Simulation summary

Calculations on the gas-phase reaction BCpCl2 → BCl2 + Cp with PBE0-D3(BJ) yield a shortest B-C distance to the leaving group in the reactant geometry of 1.575 angstrom, a longest B–C distance to the leaving group in the reactant of 3.355 angstrom, a sum of Wiberg-Mayer bond orders to the leaving ligand of 1.11, a k_rel (relaxed force constant) of the bond undergoing dissociation of 334 N/m, a QTAIM charge of the leaving ligand in the reactant of -0.58 e and a non-ZPE-corrected dissociation energy to fragments in their unrelaxed geometries of 434 kJ/mol.